First-principles data

When SrSnO3 in its perovskite form (equilibrium Pnma lattice, pseudocubic axes a, b, c from shortest to longest) is calculated with PBEsol (remark: not checked against measurements), the mean metal–anion–metal bridging angle between octahedra is 155.8 ° and the largest absolute difference between a cell angle and 90° is 0.3 °.

When PbSnO3 in its perovskite form (unstressed R3c structure, pseudo-cubic axes ordered a ≤ b ≤ c) is calculated with PBEsol (remark: not checked against measurements), the mean metal–anion–metal bridging angle between octahedra is 159.6 ° and the largest absolute difference between a cell angle and 90° is 0.2 °.

We ran PBEsol on perovskite-type CaTiO3 in which yttrium replaces 6 of the calcium atoms and aluminum replaces 6 of the titanium atoms in 8 formula units (unstressed Pm structure, one quasi-random configuration, a ≤ b ≤ c in pseudocubic notation) (remark: not checked against measurements; the perovskite cell's tilts and polarity may come from its cation order) and found that its mean metal–anion–metal bridging angle between octahedra is 151.8 ° and its largest absolute difference between a cell angle and 90° is 1.6 °.

When RP Ca3Zr2O7 (sp. gr. Cmc21, zero external stress, indexed on the ideal Ruddlesden-Popper cell, b ≥ a) is calculated with r²SCAN+rVV10 (remark: not checked against measurements), the mean metal–anion–metal bridging angle between octahedra is 145.7 ° and the largest absolute difference between a cell angle and 90° is 1.7 °.

We ran LDA on perovskite GdScO3 (stress-free, space group Pnma, pseudocubic axes a ≤ b ≤ c) (remark: not checked against measurements) and found that its mean metal–anion–metal bridging angle between octahedra is 141.2 ° and its largest absolute difference between a cell angle and 90° is 3.0 °.

When BaZrO3 in its perovskite form (unstressed I4/mcm structure, pseudo-cubic axes ordered a ≤ b ≤ c) is calculated with r²SCAN+rVV10 (remark: not checked against measurements; its symmetry isn't settled), the mean metal–anion–metal bridging angle between octahedra is 176.5 °.

When LaAlO3 in its perovskite form (stress-free, space group Imma, pseudocubic axes a ≤ b ≤ c) is calculated with r²SCAN+rVV10 (remark: not checked against measurements; its symmetry isn't settled), the mean metal–anion–metal bridging angle between octahedra is 171.1 ° and the largest absolute difference between a cell angle and 90° is 0.1 °.

We ran LDA on RP Ca4Sn3O10 (fully relaxed, space group P21/c, axes of the ideal Ruddlesden-Popper cell with a ≤ b) (remark: not checked against measurements; the Ruddlesden-Popper cell can't hold tilts that may lower it) and found that its mean metal–anion–metal bridging angle between octahedra is 145.2 ° and its largest absolute difference between a cell angle and 90° is 2.0 °.

We ran r²SCAN+rVV10 on YScO3 in its perovskite form (equilibrium Pnma lattice, pseudocubic axes a, b, c from shortest to longest) (remark: not checked against measurements) and found that its mean metal–anion–metal bridging angle between octahedra is 139.7 ° and its largest absolute difference between a cell angle and 90° is 3.1 °.

We ran LDA on perovskite SrTiO3 with 4 Sr replaced by Ca in a supercell of 8 formula units (one quasi-random cell, (001) film at -2% biaxial strain, space group P42mc, pseudocubic axes a ≤ b) (remark: not checked against measurements; the perovskite cell's tilts and polarity may come from its cation order; for one orientation of the dopants) and found that its mean metal–anion–metal bridging angle between octahedra is 159.6 °.

We ran PBEsol on perovskite PrScO3 (stress-free, space group Pnma, pseudocubic axes a ≤ b ≤ c) (remark: not checked against measurements) and found that its mean metal–anion–metal bridging angle between octahedra is 146.6 ° and its largest absolute difference between a cell angle and 90° is 2.0 °.

We ran LDA on perovskite-type CaTiO3 in which lanthanum replaces 4 of the calcium atoms and gallium replaces 4 of the titanium atoms in 8 formula units (one special quasirandom structure, stress-free, space group P1, pseudo-cubic axes ordered a ≤ b ≤ c) (remark: not checked against measurements; the perovskite cell's tilts and polarity may come from its cation order) and found that its mean metal–anion–metal bridging angle between octahedra is 156.2 ° and its largest absolute difference between a cell angle and 90° is 0.5 °.

We ran LDA on CaTiO3 in its perovskite form (equilibrium Pnma lattice, pseudocubic axes a, b, c from shortest to longest) (remark: not checked against measurements) and found that its mean metal–anion–metal bridging angle between octahedra is 153.0 ° and its largest absolute difference between a cell angle and 90° is 1.2 °.

When PbHfO3 in its perovskite form (unstressed R3c structure, pseudo-cubic axes ordered a ≤ b ≤ c) is calculated with LDA (remark: not checked against measurements), the mean metal–anion–metal bridging angle between octahedra is 160.4 ° and the largest absolute difference between a cell angle and 90° is 0.1 °.

When RP Sr2SnO4 (fully relaxed, space group P42/ncm, axes of the ideal Ruddlesden-Popper cell with a ≤ b) is calculated with LDA (remark: not checked against measurements), the mean metal–anion–metal bridging angle between octahedra is 169.8 °.

When NdInO3 in its perovskite form (equilibrium Pnma lattice, pseudocubic axes a, b, c from shortest to longest) is calculated with r²SCAN+rVV10 (remark: not checked against measurements), the mean metal–anion–metal bridging angle between octahedra is 141.4 ° and the largest absolute difference between a cell angle and 90° is 3.0 °.